First-principles data

At the DFT (r2SCAN) level, the In interstitial at the a-SiO2/a-InGaZnO4 interface, structural model 2 (z = 3.7 Å into a-SiO2 (z = 0 at interface 2), nearest bonded atoms 4 O at q = +3 and 1 O at q = +1) (remark: one site in one model; one charge is only metastable; includes a wider rearrangement of the stack; not converged with the cell's size; an unsure charge correction; the same calculation in HSE06 missed its lab check) shows a thermodynamic charge-state transition energy (+3/+2) measured from the valence band top of amorphous InGaZnO4 of 2.26 eV and a thermodynamic charge-state transition energy (+3/+1) measured from the valence band top of amorphous InGaZnO4 of 1.70 eV.